Calculated properties

[PET-OMat-S (machine-learned potential)] Sn₂Au₂Co (P3m1) (remark: doubtful: it relaxed to a cell whose proportions differ from the given one's by over 8%): wavenumber of the lowest-lying optical phonon at the Brillouin zone centre (negative if imaginary) = 59.21 1/cm
[r²SCAN] ordered Al₁.₅Ga₀.₅Se₃ (Cm), +3% biaxial strain in the (001) plane, other dimensions held: computed direct band gap = 2.516 eV